Simulation summary

β-quartz silica, -0.5% biaxial strain in the (0001) plane; PBE0@PBE; theoretical band gap: 8.21 eV [experiment: unstrained SiO2 (hexagonal, P3121): band gap 8.9 eV (direct)]
HgZnSeTe (space group R3m); r2SCAN+D3(BJ) (remark: doubtful: so small a gap may close between the k-points); theoretical band gap: 0.03 eV